Task: estimate the DFT (r2SCAN) result for a (112̄0)-oriented surface of SrMgPd₂ (space group R3̄m, no. 166) (slab thickness = 4.5 Å).
Answer: ⟨d_NN⟩ 2.742 Å, extent of the slab's atomic coordinates along the surface normal 2.447 Å and minimum interatomic distance 2.623 Å